SnHfS$_{2}$Se$_{2}$ (space group Pm, #6), isolated sheet, 1 layer by PBE+D3(BJ) (remark: doubtful) => work function Φ 5.8 eV
ordered In$_{0.25}$Al$_{0.75}$As(010) surface (space group Cm, #8), 10.2 Å film by HSE06@PBE => theoretical bandgap energy 1.4 eV
ordered Sc$_{2}$S$_{1.5}$Se$_{1.5}$, neutral selenium antisite on the sulfur site (Se$_\text{S}$) (6-fold site) in a sheet, 20-atom cell, from the pure elements by WC (remark: doubtful: it includes the strain energy of another functional's geometry) => formation energy E$_{f}$ 0.4 eV
ordered Cd$_{0.5}$Hg$_{0.5}$S(11$\bar{2}$0) surface (space group R3m, #160), 10.5 Å film by PBE0@PBE => theoretical minimum direct band gap 2.425 eV
Mo$_{4}$TeS$_{3}$Se$_{4}$, isolated sheet by PBEsol => harmonic average of the effective mass of holes over crystal directions 0.669 m0, mixing energy relative to isostructural MoSSe and MoTeSe sheets 4.307 meV atom⁻¹
CaAs2O6 (space group P-31m) by r2SCAN => average volume per atom 12 Å3/atom
TaZrB$_{4}$ (space group P6/mmm, #191), neutral tantalum vacancy (V$_\text{Ta}$), 24-atom cell by LDA => near-Fermi-level density of states (DOS, window half-width ≈ 0.4 eV) 0.131 states/eV per atom
PbAu$_{2}$BaO$_{4}$ (space group C2/m, #12) by PW91 (remark: doubtful: it includes the strain energy of another functional's geometry) => E$_{f}$ -1.1 eV/atom